Computed values

We ran r2SCAN on the tetragonal polymorph of Hf₀.₅Zr₀.₅O₂ (P42/nmc) with silicon replacing 6.25% of the host cations (in-plane cell vectors of the polar phase's (111) plane scaled by 0% biaxial strain, own orientation of lowest energy, one special quasi-random Hf₁₅Zr₁₅Si₂O₆₄ cell) (remark: the same calculation in r2SCAN+rVV10 missed its lab check; the tetragonal cell is distorted, and is tetragonal only on average) and found that its mean static permittivity (at fixed strain) is 37.7, its static permittivity normal to the film (at fixed strain, with its fourfold axis at about 55° to the film's normal) is 37.0, its lowest principal static permittivity (at fixed strain) is 18.8, its middle principal static permittivity (at fixed strain) is 44.1 and its highest principal static permittivity (at fixed strain) is 50.1.
When an O atom (neighbours Ga at 1.82 Å (which has 4 O), Zn at 1.92 Å (4 O), Zn at 1.95 Å (3 O); 3.47 Å from the defect) at an O vacancy (charge 0; the missing O was bonded to 2 In and 2 Zn; nearest metals Zn at 1.7 Å, In at 2.2 Å, In at 2.6 Å, Zn at 3.0 Å and Ga at 3.1 Å) in amorphous multicomponent oxide with In, Ga and Zn cations in a mole ratio of 1:1:2 is calculated with HSE06 on r2SCAN geometries (remark: such values missed their lab check; a learned potential made the glass), the quadrupole coupling C_Q of ¹⁷O is 3.94 MHz and the field-gradient asymmetry η is 0.76.